First-principles data

HSE06 ΔSCF run on SiO2-capped Si0.75Ge0.25(001) pseudomorphically strained to silicon, Si atom (bonded to 3 O at 1.62 to 1.65 Å and 1 Si at 2.56 Å; 1.3 Å from the defect's centre; 1.7 Å into the amorphous SiO2 from the interface) at an O vacancy (charge 0; 2.2 Å into the amorphous SiO2 from the interface) in a stack (remark: atoms' shifts narrowly missed their lab check; one small model of the interface; the alloy is an ordered stand-in; the frozen core made Si's shifts 12% too large in test molecules) finished: core-level Si 2p binding-energy shift (relative to the same atom without the defect) = -0.53 eV
optB86b-vdW run on a bilayer of HfSSe (S-Hf-Se from the bottom) on HfS2 in AbC AcB stacking, sites lettered from the bottom, anions in capitals, strained to a common lattice (remark: not checked against measurements; sensitive to the choice of valence shells) finished: interlayer spacing between the facing atomic planes = 3.029 Å
B3LYP-D4/C-PCM run on Sn–O bond cleavage in Sn(OH)-OSnOH (a cluster model of SnO) by F⁻ in aqueous solution, 3 extra explicit H2O, [etchant] = 1 M, incoming ligand coordinates to the metal first (remark: this method missed its lab check; the metal has fewer neighbors than in many solids, so may react far more easily than its film; the metal may hold too few waters; ωB97M-V's barriers on metals are below measured ones; forms with a further bridge, which can be much lower, were left out) finished: Gibbs energy rise at 25 °C (between the two points that set ωB97M-V's barrier) = 33.7 kJ/mol
RPBE//rev-vdW-DF2 run on reaction AlH(iPr-amd)* → AlH* + iPr-amd* on Al-terminated NiAl(100), iPr-amd: N,N'-diisopropylacetamidinate (remark: the barrier may be too low, as DFT didn't follow the whole path) finished: activation barrier from the adsorbed reactant = 0.45 eV
r2SCAN+rVV10 on rev-vdW-DF2 geometries run on bare wurtzite ZnO(10-10), ordered monolayer of the thiol C11H22S (R-SH → RS* + H*, R = undec-10-enyl, H* on a surface anion), 4.47 molecules per nm², 3 per cell (remark: this kind of calculation missed its lab check; such changes were mostly too negative) finished: change in work function on coating (the step in the vacuum level, with no band bending) = -0.32 eV
r2SCAN-D4//ωB97X-D3(BJ) run on gas-phase dissociation AsH(NEt2)2 → As(NEt2)2 + H (remark: not checked against measurements) finished: bond dissociation energy at 0 K = 2.70 eV
optB88-vdW//rev-vdW-DF2 run on the reaction Ru(C2H5)Cp(CO)2* → Ru(C2H5)Cp(CO)* + CO* on Ru(0001) precovered with 5.0 C2H5 per nm², 1.59 nm² cell (remark: the same calculation in rev-vdW-DF2 missed its lab check on clean surfaces' barriers; the layer rearranges into a higher form than its reference, and a lower one may exist; the search may have missed a lower arrangement of the layer; any barrier to entering the layer is left out) finished: energy of the transition state relative to the gas-phase reactant = -0.65 eV
PBEsol + Landauer transport run on Co at the Σ9 (221)[1-10] symmetric tilt grain boundary in fcc Ir, substituting for Ir, 1.13 solute atoms per nm² (remark: the same calculation in r2SCAN missed its lab check on pure metals' clean boundaries; what a magnetic solute adds depends strongly on the functional; may not be converged) finished: specific resistance of one spin channel alone (spin up) = 1.33 fΩ m², specific resistance of one spin channel alone (spin down) = 1.25 fΩ m²